Computed values

Q: What does PBE0+SOC give for Cs2UO4 (space group I4/mmm) (+2.25% biaxial strain in the (001) plane) (remark: doubtful: the k-points may have missed a band edge, or a crossing of bands)?
A: The calculated VBM–CBM gap is 3.9 eV.

Q: What does HSE06 hybrid DFT give for GaAl5SbAs5 (space group Pmm2) (+3% shear strain between [100] and [010])?
A: The calculated VBM–CBM gap is 1.6 eV.

Q: What does DFT (PBEsol) give for Sn7S2Se2Te3 (space group C2/m) (+3% uniaxial strain along [100])?
A: The calculated VBM–CBM gap is 0.0 eV.

Task: estimate the HSE06 hybrid DFT result for orthorhombic Co3Fe2Mn3 (space group Pmm2).
Answer: calculated VBM–CBM gap 0.0 eV

Q: What does PBEsol+DMFT give for trigonal MoVP2 (space group P-3m1)?
A: The calculated VBM–CBM gap is 0.0 eV.

Q: What does TPSSh give for zinc metasilicate ilmenite?
A: The calculated VBM–CBM gap is 5.1 eV.

Task: estimate the HSE06 hybrid DFT result for cubic Li2AgSc (space group Fm-3m) (in the ScAgZn2 lattice).
Answer: calculated VBM–CBM gap 0.0 eV

Q: What does HSE06 hybrid DFT give for Fe2P2O7 (space group C2/m) (-0.5% uniaxial strain along [010]) (remark: doubtful: this method may have relaxed the cell to another structure than the given one)?
A: The calculated VBM–CBM gap is 1.3 eV.

Q: What does HSE06 hybrid DFT give for Sn3SbO4F3 (space group R3) (on the lattice of Sn3AsO4F3)?
A: The calculated VBM–CBM gap is 3.7 eV.

Q: What does DFT (PBEsol) give for orthorhombic ordered AgSn0.5Si0.5Te2 (space group Ama2)?
A: The calculated VBM–CBM gap is 0.0 eV.

Q: What does HSE06+D3 give for monoclinic V2Se3SH2 (space group Pm)?
A: The calculated VBM–CBM gap is 1.6 eV.

Task: estimate the r2SCAN+rVV10 result for cubic Mn4C (space group Pm-3m).
Answer: calculated VBM–CBM gap 0.0 eV